Calculated properties

potassium bismuth disulfide (KBiS2) in P4122 by r2SCAN+rVV10 → density 4.51 g/cm³, cohesive energy 3.30 eV/atom